compound & symmetry & case & method & remark & result \\
\hline
Pb3SeSnTe3 & P4/mmm, no. 123 & - & SevenNet-0 (machine-learned potential) & without LO-TO splitting & highest phonon wavenumber at q = 0 (without LO–TO splitting) 112 cm⁻¹ \\
GeSi5 & Imm2 & (010) surface, 5.8 Å film, hydrogen-capped & PBE & - & computed E_gap 1.47 eV \\
AgNi2Sn & Fm-3m, no. 225 & (110)-oriented surface, 6.5 Å thick & PET-MAD-S 1.6 (machine-learned potential) & - & surface energy σ 1.24 J m-2 \\
ordered NbAs0.5P0.5 & Imm2, no. 44 & (010)-oriented surface, 3.4 Å thick & PBE & doubtful: it includes the strain energy of another functional's geometry & surface energy σ 1.81 J m-2 \\